Heusler ScPd2In (space group Fm-3m) by DFT (r2SCAN) -> scandium 3d occupation number per atom 1.7, occupied Sc 3d band center relative to the Fermi level -2.54 eV, palladium 4d occupation number per atom 9.3, occupied Pd 4d band center relative to the Fermi level -3.37 eV, indium 5s occupation number per atom 1.2, occupied In 5s band center relative to the Fermi level -6.27 eV
C₁₀H₁₀BrNS (space group P1̄) by r2SCAN+rVV10 -> carbon 2p occupation number per atom 2.8, DOS-weighted average of E − E$_{VBM}$ over occupied C 2p states -5.09 eV, hydrogen 1s occupation number per atom 0.7, DOS-weighted average of E − E$_{VBM}$ over occupied H 1s states -5.93 eV, nitrogen 2p occupation number per atom 2.9, DOS-weighted average of E − E$_{VBM}$ over occupied N 2p states -6.71 eV
CaO$_{13}$P$_{3}$Ti$_{3}$ (space group P2$_{1}$/m) by r2SCAN+U -> titanium 3d occupation number per atom 2.1, DOS-weighted average of E − E$_{VBM}$ over occupied Ti 3d states -3.37 eV, phosphorus 3p occupation number per atom 1.0, DOS-weighted average of E − E$_{VBM}$ over occupied P 3p states -7.75 eV, oxygen 2p occupation number per atom 5.0, DOS-weighted average of E − E$_{VBM}$ over occupied O 2p states -5.40 eV
Al$_{3}$CuY$_{4}$ (space group P4/mmm) by DFT (r2SCAN) -> yttrium 4d occupation number per atom 2.2, occupied Y 4d band center relative to the Fermi level -1.95 eV, copper 3d occupation number per atom 9.7, occupied Cu 3d band center relative to the Fermi level -3.10 eV, aluminum 3p occupation number per atom 2.2, occupied Al 3p band center relative to the Fermi level -2.03 eV
Ga$_{5}$MnZr (space group P4/mmm) by DFT (r2SCAN) -> zirconium 4d occupation number per atom 3.3, occupied Zr 4d band center relative to the Fermi level -2.68 eV, manganese 3d occupation number per atom 5.9, occupied Mn 3d band center relative to the Fermi level -2.07 eV, gallium 4s occupation number per atom 1.1, occupied Ga 4s band center relative to the Fermi level -6.68 eV
Y2Co3Ga5 (space group Ibam) by DFT (r2SCAN) -> gallium 4p occupation number per atom 2.3, occupied Ga 4p band center relative to the Fermi level -3.00 eV
Ca$_{2}$In$_{6}$Pd (space group P$\bar{3}$m1) by DFT (r2SCAN) -> palladium 4d occupation number per atom 9.4, occupied Pd 4d band center relative to the Fermi level -3.18 eV, indium 5s occupation number per atom 1.2, occupied In 5s band center relative to the Fermi level -5.41 eV, indium 5p occupation number per atom 2.2, occupied In 5p band center relative to the Fermi level -2.84 eV
Zr3Nb2Ge3 (space group P63/mcm) by DFT (r2SCAN) -> zirconium 4d occupation number per atom 3.1, occupied Zr 4d band center relative to the Fermi level -2.18 eV, niobium 4d occupation number per atom 4.3, occupied Nb 4d band center relative to the Fermi level -2.37 eV, germanium 4s occupation number per atom 1.3, occupied Ge 4s band center relative to the Fermi level -9.35 eV